{"compound": "ZrTa2Nb3", "space_group": "P4/mmm", "system": "(110) surface, 4.7 Å film", "method": "DFT-HSE06", "remark": "doubtful: it includes the strain energy of another functional's geometry", "surface energy [J/m2]": 2.15}
{"compound": "Ti2Pt2In", "space_group": "P4/mbm", "system": "(100)-oriented surface, 3.7 Å film", "method": "PET-MAD-S 1.6 (machine-learned potential)", "surface energy [J/m2]": 1.72}
{"compound": "KAuS3", "space_group": "C2/c", "system": "(001)-oriented surface, 13.8 Å film", "method": "r²SCAN+D3(BJ)-ATM", "surface energy [J/m2]": 0.20}
{"compound": "ScSe (scandium monoselenide)", "space_group": "P-6m2", "system": "(11-20)-oriented surface, 12.6 Å film", "method": "DFT-HSE06", "remark": "doubtful: it includes the strain energy of another functional's geometry", "surface energy [J/m2]": 0.71}
{"compound": "Ba2IrAuGe", "space_group": "P4/nmm", "system": "(110)-oriented surface, 8.7 Å film", "method": "PET-MAD-S 1.6 (machine-learned potential)", "surface energy [J/m2]": 0.62}
{"compound": "LaYZn2In2", "space_group": "P-3m1", "system": "(11-20)-oriented surface, 9.3 Å film", "method": "r²SCAN+rVV10+SOC", "remark": "doubtful: it includes the strain energy of another functional's geometry", "surface energy [J/m2]": 1.32}
{"compound": "Ti3Ta2C4", "space_group": "C2/m", "system": "(001)-oriented surface, 13.0 Å film", "method": "vdW-DF-C09", "remark": "doubtful: it includes the strain energy of another functional's geometry", "surface energy [J/m2]": 3.15}
{"compound": "HfAuAl", "space_group": "P-62m", "system": "(10-10)-oriented surface, 11.7 Å film", "method": "DFT-HSE06", "remark": "doubtful: it includes the strain energy of another functional's geometry", "surface energy [J/m2]": 2.15}